{"compound": "Ca₃Pd₆SnPb₂", "space_group": "#71", "method": "BEEF-vdW", "remark": "doubtful: it includes the strain energy of another functional's geometry", "formation energy referenced to the R-3m phases of CaPd₂Sn and CaPd₂Pb [meV/atom]": -8.366}